{"formula": "monoclinic Cl6Ra2V", "sg": "No. 14", "xc": "r2SCAN+U+rVV10", "E(VB) − E(VB−1) in the spin channel of the valence-band maximum [eV]": 0.03}
{"formula": "triclinic InLiMgMo3O12", "sg": "No. 2", "xc": "r2SCAN", "Bader volume averaged over Li sites [Å3]": 3.3, "Bader volume averaged over Mg sites [Å3]": 4.7, "Bader volume averaged over In sites [Å3]": 11.5, "Bader volume averaged over Mo sites [Å3]": 11.0, "Bader volume averaged over O sites [Å3]": 17.3}
{"formula": "tetragonal Ru3SnTi2", "sg": "No. 123", "xc": "r2SCAN", "stiffness coefficient c11 [GPa]": 391, "stiffness coefficient c12 [GPa]": 139, "stiffness coefficient c13 [GPa]": 133, "stiffness coefficient c33 [GPa]": 414, "stiffness coefficient c44 [GPa]": 100, "stiffness coefficient c66 [GPa]": 106}
{"formula": "La3Rh3Ga2", "sg": "Cmcm", "xc": "r2SCAN", "electric field gradient V_zz at Ga [×10²¹ V/m²]": 4.20, "electric field gradient asymmetry η at the gallium nucleus": 0.69, "magnitude of e²qQ/h at the Ga site [MHz]": 17.4, "maximum gallium nuclear quadrupole resonance (NQR) frequency [MHz]": 9.35}
{"formula": "orthorhombic CuGa5Sc6", "sg": "No. 65", "xc": "r2SCAN", "stiffness coefficient c44 [GPa]": 75.9, "stiffness coefficient c55 [GPa]": 77.5, "stiffness coefficient c66 [GPa]": 15.6}
{"formula": "monoclinic AcBeCeN3", "sg": "No. 11", "xc": "r2SCAN", "hole effective mass at 3° from the a axis [m₀]": 0.74, "hole effective mass perpendicular to that direction [m₀]": 1.7}
{"formula": "tetragonal Ag8Rh", "sg": "No. 139", "xc": "r2SCAN", "L*": 89, "a* (CIELAB colour)": -1, "b* coordinate in CIELAB colour space": 6, "CIELAB chroma C*": 6}
{"formula": "monoclinic Hf2IrZn", "sg": "No. 11", "xc": "r2SCAN", "total DOS at the Fermi energy calculated with SOC [per eV per atom]": 0.42, "cohesive energy including spin-orbit coupling [eV/atom]": 5.68}